Q: What does hybrid DFT (HSE06) give for Ca(BF₄)F [C2/c, #15]?
A: The calculated band-gap energy is 9.01 eV.